First-principles data

compound & case & method & result \\
\hline
gaseous PtH(SiHCl2)(CH3)2(cod) & cod: 1,5-cyclooctadiene & ωB97X-D3(BJ) & permanent electric dipole moment (μ) 6.07 D \\
an isolated pair of neutral Ar and La atoms & lowest electronic state found, positive if the La end is positive & scalar-relativistic r2SCAN & net electric dipole at a pair distance of 2 Å -0.52 D; net electric dipole at a pair distance of 2.2 Å -1.71 D; net electric dipole at a pair distance of 2.4 Å -1.74 D; net electric dipole at a pair distance of 2.6 Å -1.74 D; net electric dipole at a pair distance of 2.8 Å -1.70 D; net electric dipole at a pair distance of 3 Å -1.50 D \\
gaseous BF3(thf) & thf: tetrahydrofuran & PBE0-D3(BJ) & magnitude of the dipole moment 6.50 D; energy of the highest occupied molecular orbital -9.28 eV; calculated HOMO-LUMO separation 8.80 eV; zero-point vibrational energy (ZPVE) 348.4 kJ/mol; standard absolute molar entropy, 298 K 388 J/(mol K); wavenumber of the strongest IR-active mode in the harmonic approximation 1293 cm^-1 \\
gaseous SiH3(OAc) & name: (acetato)silane & ωB97M-V without VV10//ωB97X-D3(BJ) & magnitude of the dipole moment 1.83 D \\